DFT results

H2* → 2 H* on EtCp/Ru(0001) at 1.3 EtCp nm⁻², 1.59 nm² cell
functional: optB88-vdW//rev-vdW-DF2
remark: the same calculation in rev-vdW-DF2 missed its lab check on clean surfaces' barriers; the clean surface's cell may differ in width
transition-state destabilization relative to the clean surface, both energies referenced to the gas (positive = less stable): 0.03 eV

elementary step SiF4* → SiF3* + F* on Si-covered Mo(321) with 16.2 preadsorbed Si atoms per nm², 1.11 nm² cell
functional: rev-vdW-DF2
remark: this method missed its lab check on clean surfaces' barriers; the clean surface's value is doubtful; it binds differently on the clean surface
transition-state destabilization relative to the clean surface, both energies referenced to the gas (positive = less stable): 1.03 eV